Computed values

Calculations on Al₃Sr₃Ge₂SbO₁₄ in P321, trigonal with DFT (r2SCAN) yield an electronic contribution to the dielectric constant from r2SCAN of 3.06.

With DFT (r2SCAN), we obtain for Mg3SbN in Pm-3m an electronic contribution to the dielectric constant from r2SCAN of 10.41.